Computed values

When Au3Cu3Sn2 [Amm2] is calculated with GGA-PBEsol, the heat of formation is -0.03 eV/atom.